Simulation summary

Calculations on an N vacancy decorated with 2 H atoms in the interfacial region of Si3N4 on the polar faces of GaN (a-Si3N4/GaN(000-1) N-face, interface 2, 1.4 Å into the a-Si3N4) with HSE06 hybrid DFT (remark: one site in one model; the passivant doesn't stay bonded at the defect; not checked against measurements) yield a defect passivation energy with a reservoir of H2 molecules and a mid-gap Fermi level in GaN (negative for an exothermic reaction) of -1.69 eV.
With HISS, we obtain for an O vacancy with added 2 H near the interface of SiO2 on Si(001) (model 2) (5.2 Å into the a-SiO2 from interface 1) (remark: one site in one model; not checked against measurements) a reaction energy ΔE for passivation with a reservoir of H2 molecules (Fermi level in the middle of the silicon band gap, negative when exothermic) of -1.64 eV.